DFT (PBEsol) run on Hg5ZnTe6 [P3m1], neutral vacant Hg site (site 5 of 5), cell size N_atoms = 48 finished: theoretical gap between filled and empty levels = 0.000 eV
GW (G0W0@HSE06) run on GeS2 [I-42d], Nb substitutional on Ge, substitution level 1/10 finished: theoretical gap between filled and empty levels = 1.998 eV
DFT (PBEsol) run on InGa5AlSb7 [Cm] finished: theoretical gap between filled and empty levels = 0.041 eV
TPSS run on wurtzite MgTe [P63mc], As substituting for Mg, 1 in 18 finished: theoretical gap between filled and empty levels = 0.536 eV
optPBE-vdW run on epsilon-InSe, Fe substitutional on Se (site 1 of 2), doped with 25% iron (remark: doubtful: the moment doesn't fit the electron count, so bands are partly filled on this k-mesh) finished: theoretical gap between filled and empty levels = 0.000 eV
BEEF-vdW run on In2Ga4PAs5 [P3m1] finished: theoretical gap between filled and empty levels = 0.000 eV
PBE0 run on Rb2Cu2TiTe4 [C222], Mn substituting for Cu (site 2 of 2), 1 in 8 finished: theoretical gap between filled and empty levels = 0.981 eV, net spin moment of the cell = 4 μB, largest spin moment on one atom = 4.377 μB
r2SCAN+D3(BJ) run on Bi3Te2S [P-3m1], Ti substituting for Bi (next to 3 Bi), 1 in 18 finished: theoretical gap between filled and empty levels = 0.000 eV